## wurtzite gallium mononitride (P63mc, no. 186), Mn(Ga)–Ge(Ga) pair, charge +1, spin 2, about C1 symmetry, nucleus: Ga with 4 N at 1.94 to 1.95 Å, 3.16 Å from the atom with the most spin
DD-PBE0 on HSE06 geometries results
quadrupole coupling eQVzz/h of ⁶⁹Ga: 2.92 MHz
net spin on the atom (in its Voronoi cell): 0.012 electrons

## monoclinic gallium sesquioxide, Mg(Ga)–In(Ga) pair, charge +1, spin 1, on the Ga site with 6 O at a mean 2.00 Å and the Ga site with 6 O at a mean 2.00 Å, about C1 symmetry, nucleus: Ga with 6 O at 1.92 to 2.12 Å, 2.12 Å from the atom with the most spin
r2SCAN on HSE06 geometries results
quadrupole coupling eQVzz/h of ⁶⁹Ga: 19.7 MHz
net spin on the atom (in its Voronoi cell): -0.006 electrons